DFT results

[PBEsol] InGaAl2N4 [I-4], neutral In-on-Ga antisite, 32-atom cell, from the pure elements: defect formation energy = 1.37 eV
[PBEsol] trigonal Ti3SiCN [P-3m1], neutral C vacancy, vs. pure elements, 48 atoms/cell: defect formation energy = 2.27 eV
[r²SCANh] rhombohedral In3GaP2As2 [R3m]: calculated widest gap in the density of states around EF = 0.826 eV, calculated ε(lowest unoccupied) − ε(highest occupied) = 0.826 eV
[HSE06] hexagonal Mg4LaCu [P-62m]: electronic density of states near the Fermi level (within about 0.4 eV) = 0.517 states/eV per atom
[HSEsol] monoclinic SnH2F2 [P21], 2D sheet, 2-layer slab: calculated bandgap = 4.96 eV
[PBEsol] In2Se [P63/mmc]: ΔEf = -0.27 eV per atom
[HSE06] trigonal Ni2In3 [P-3m1]: electronic density of states near the Fermi level (within about 0.2 eV) = 0.259 states/eV per atom
[vdW-DF3-opt1] tetragonal Sr4Zn [I4/m], (001) facet, film thickness 8.0 Å: electron work function = 2.74 eV
[HSE06] monoclinic Ba2Ag2S2Se [C2/m], (001) facet, film thickness 17.8 Å: ionisation energy = 4.83 eV
[HSE06] monoclinic MgCd2STe2 [Cm], Hg on the Cd site (site 3 of 4), sublattice concentration 1/12: calculated widest gap in the density of states around EF = 1.580 eV, calculated ε(lowest unoccupied) − ε(highest occupied) = 1.580 eV
[HSEsol+SOC] Rb2KNaPb4Sb4 [Cm]: calculated bandgap = 0.24 eV
[WC] tetragonal Mg3PtAu2 [P4/mmm] (remark: doubtful: it includes the strain energy of another functional's geometry): ΔEf = -0.70 eV per atom
[TM] trigonal ZrMoCN [P3], Nb on the Zr site (3-fold site), sublattice concentration 1/9: electronic density of states near the Fermi level (within about 0.4 eV) = 0.425 states/eV per atom
[r²SCAN] tetragonal CoPt5Ni4 [P4/mmm], (110) facet, film thickness 7.6 Å (remark: doubtful): electron work function = 5.20 eV
[r²SCAN] cubic MoNi7 [Fm-3m], neutral Mo antisite on the Ni site (next to 12 Ni), 32-atom simulation cell: mean radial displacement of the defect's first coordination shell (positive outward) = 0.013 Å, largest host-atom relaxation distance = 0.013 Å
[AM05] tetragonal ScRh2Si2 [I4/mmm], Ni on the Rh site, sublattice concentration 1/10 (remark: doubtful: it includes the strain energy of another functional's geometry): energy of substitution = 0.75 eV
[r²SCAN+rVV10] 1T-WSe2: lattice constant a = 3.315 Å, c-axis length = 6.568 Å, density = 9.078 g/cm3, mean NN distance = 2.545 Å, average distance between W and its 6 nearest neighbours = 2.545 Å [expt.: WSe2 (hexagonal, P63/mmc): density = 9.2 g/cm³ (298 K)]
[HSE06] Y3TaPt12 [P4/mmm], neutral Ta-on-Y antisite (site 2 of 2), 32-atom cell, from the pure elements (remark: doubtful: it includes the strain energy of another functional's geometry): defect formation energy = 1.22 eV
[LDA] α-Sr2CrO4 [I4/mmm], (001) facet, film thickness 12.6 Å: magnetic moment per atom = 0.26 Bohr magnetons per atom
[HISS] orthorhombic Ir5In3 [Cmmm], neutral In vacancy (next to 4 In and 8 Ir), 32-atom simulation cell: electronic density of states near the Fermi level (within about 0.4 eV) = 0.487 states/eV per atom
[PBEsol] tetragonal ordered CdSe0.5Te0.5 [P4/nmm], (100) facet, film thickness 8.3 Å: conduction band minimum below the vacuum level = 3.89 eV
[vdW-DF-cx] monoclinic Na2BiInSe4 [P2/m], Pb on the Na site (site 2 of 2), dopant: Pb, 12.5%: calculated widest gap in the density of states around EF = 0.593 eV, calculated ε(lowest unoccupied) − ε(highest occupied) = 0.000 eV
[HSE06] tetragonal ZrPdAg [P4/nmm], Mo on the Zr site, sublattice concentration 1/8: electronic density of states near the Fermi level (within about 0.4 eV) = 0.336 states/eV per atom
[SevenNet-l3i5 (machine-learned potential)] rhombohedral BeCdZn2S4 [R3m], neutral Cd antisite on the Zn site (site 2 of 2), vs. pure elements, 32 atoms/cell: defect formation energy = 0.58 eV
[r²SCAN+SOC] tetragonal BaPd2Ag4 [I4/mmm], (100) facet, film thickness 3.5 Å (remark: doubtful: it includes the strain energy of another functional's geometry): surface energy γ = 1.08 J/m^2
[PBEsol] tetragonal URu2Si2 [I4/mmm], (100) facet, film thickness 4.1 Å (remark: not the ground state): magnetic moment per atom = 0.39 Bohr magnetons per atom
[LDA] orthorhombic ScTa2Ru [Immm]: electronic density of states near the Fermi level (within about 0.2 eV) = 0.754 states/eV per atom, Fermi velocity averaged over the Fermi surface = 3.935 10⁵ m/s
[PBEsol] orthorhombic HfTa2C2 [Immm]: electronic density of states near the Fermi level (within about 0.4 eV) = 0.316 states/eV per atom
[r²SCAN+D3(BJ)] tetragonal Sc4CS3 [I4/mmm], (100) facet, film thickness 5.0 Å: electronic density of states near the Fermi level (within about 0.2 eV) = 0.430 states/eV per atom
[PBEsol] LuAgSn [P31m], Ga substituting for Sn (next to 3 Ag and 6 Lu), 1 in 9: electronic density of states near the Fermi level (within about 0.4 eV) = 0.269 states/eV per atom
[HSEsol] tetragonal Mn4CoNi15 [P4/mmm]: electronic density of states near the Fermi level (within about 0.4 eV) = 0.271 states/eV per atom, spin polarization near EF = -16.68 %, maximum spin magnetic moment on a single atom = 3.886 μ_B
[r²SCAN+rVV10] YTi2Pd9 [P4/mmm], Pt substituting for Pd (site 4 of 4), 1 in 18: electronic density of states near the Fermi level (within about 0.4 eV) = 0.297 states/eV per atom